First-principles data

When cubic CsAlH₄ (cesium aluminum hydride) [F4̄3m] is calculated with r2SCAN, the formation energy from the elements is -0.27 eV per atom. When CsAlH4 (phase not stated) is measured, the formation enthalpy is -165 kJ/mol (298 K).

We ran PBEsol+SOC on rhombohedral Pb₄SSeTe₂ [R3̄m] (remark: doubtful: it includes the strain energy of another functional's geometry) and found that its formation energy from the elements is -0.39 eV per atom.

We ran LDA on KLiCdO2 [P3m1] (remark: doubtful: it includes the strain energy of another functional's geometry) and found that its formation energy from the elements is -1.52 eV per atom.

We ran LDA on monoclinic HgSbO₂F [P2₁/m] (remark: doubtful: it includes the strain energy of another functional's geometry) and found that its formation energy from the elements is -1.40 eV per atom.

When tetragonal Zr₂InSn intermetallic [P4/mmm] is calculated with HSE06, the formation energy from the elements is -0.44 eV per atom.

We ran PBEsol on Ti4Ru3Al [P4/mmm] and found that its formation energy from the elements is -0.64 eV per atom.

When monoclinic PtTeI₂ [P2₁/m] is calculated with r²SCAN+rVV10, the formation energy from the elements is -0.46 eV per atom.

We ran SCAN+rVV10 on rhombohedral LiBeP (lithium beryllium phosphide) [R3̄m] (remark: doubtful: the cell isn't fully relaxed) and found that its formation energy from the elements is -0.65 eV per atom.

We ran LDA on tetragonal LaAlPAs [P4̄m2] and found that its formation energy from the elements is -0.54 eV per atom.

We ran SG4 on tetragonal CaLaSe₂ (calcium lanthanum selenide) [P4/mmm] and found that its formation energy from the elements is -1.97 eV per atom.

We ran HSE06+D3(BJ) on trigonal NbPt₂S₂Se₄ [P3m1] (remark: doubtful: it includes the strain energy of another functional's geometry) and found that its formation energy from the elements is -0.61 eV per atom.

When monoclinic Sn₂Zn₂S₂TeSe [Pm] is calculated with LDA, the formation energy from the elements is -0.42 eV per atom.

We ran HSE06 on rhombohedral Ga₄Al₃N₇ (gallium aluminum nitride) [R3m] and found that its formation energy from the elements is -0.61 eV per atom.

We ran LDA+SOC on tetragonal Ta₅Ru intermetallic [P4/mmm] (remark: doubtful: it includes the strain energy of another functional's geometry) and found that its formation energy from the elements is -0.15 eV per atom.

We ran r²SCAN+SOC on Ta5VN6 [P-6] and found that its formation energy from the elements is -1.30 eV per atom.

We ran r²SCAN+rVV10 on rhombohedral PdPt₂Se₆ (palladium platinum selenide) [R3̄] and found that its formation energy from the elements is -0.40 eV per atom.